Simulation summary

We ran optB88-vdW on Ga substituting for Al in B2 PdAl (Pm-3m) (1 in 16) (remark: doubtful: it includes the strain energy of another functional's geometry) and found that its energy of substitution is 0.73 eV.

We ran DFT (PBEsol) on a (100) film of HfWO4 (about 10 Å thick ({110} on the underlying tetragonal axes), with Se for the outermost O) and found that its average nearest-neighbor distance ⟨d_NN⟩ is 2.069 Å, its thickness t measured between outermost atomic centres is 11.24 Å and its substituent–host nearest-neighbor distance in the film is 2.602 Å.

When the (010) surface of CaHOAt (C2/m) (6.2 Å film) is calculated with TM, the VBM depth below vacuum is 5.47 eV.

When the (11-20) facet of YSeF (yttrium selenide fluoride) (#194) (3.9 Å film) is calculated with DFT (PBEsol), the E_surf is 0.37 J/m^2.